Formula; Case; Functional; Remark; Stable charge state for EF from EV to EC in In0.5Ga0.5As [e]
undercoordinated As atom with a dangling bond and back bonds to two Ga and one In near the interface between Al2O3 and (110) In0.5Ga0.5As; 0.6 Å into the In0.5Ga0.5As from interface 1, the upper (110) face of In0.5Ga0.5As against Al2O3; TASK; "one site in one model; shallow levels aren't counted; the defect moves or rebonds away from this site"; -1